Simulation summary

DFT (r2SCAN) gives the (100) zircon-type ThGeO4 surface (O-terminated, with ThGeO2 beneath, from the bulk band edges) an electron affinity χ of 2.87 eV.
DFT (r2SCAN) gives Cu and In on each other's sites in YCu4In (space group F-43m) (charge: 0) a close anti-site pair energy of 1.13 eV.